Simulation summary

Task: estimate the harmonic transition-state theory on rev-vdW-DF2 result for the reaction dmbd* → CH3C(CH)C(CH2)CH3* + H* on Ru(10-15) (dmbd: 2,3-dimethylbutadiene) (remark: this method missed its lab check on barriers).
Answer: log10 of the rate constant of the forward reaction in s⁻¹ at 200 °C 5.5, log10 of the rate constant of the forward reaction in s⁻¹ at 300 °C 6.8, log10 of the rate constant of the forward reaction in s⁻¹ at 400 °C 7.8, log10 of the backward rate constant in site⁻¹ s⁻¹ at 300 °C and unit coverages 6.4 and base-10 logarithm of the reactive sticking coefficient at 300 °C 0.0

Q: What does harmonic transition-state theory on optB88-vdW//rev-vdW-DF2 give for the reaction Mo(C6H6)(CO)3* → Mo(cyclo[CCHCHCHCHCH])(CO)3* + H* on Mo(110) (remark: the same calculation in rev-vdW-DF2 missed its lab check on barriers; it probably has a faster way to split)?
A: The log10 of the rate constant of the forward reaction in s⁻¹ at 200 °C is 3.9, the log10 of the rate constant of the forward reaction in s⁻¹ at 300 °C is 5.8, the log10 of the rate constant of the forward reaction in s⁻¹ at 400 °C is 7.2, the log10 of the backward rate constant in site⁻¹ s⁻¹ at 300 °C and unit coverages is 1.9 and the base-10 logarithm of the reactive sticking coefficient at 300 °C is 0.0.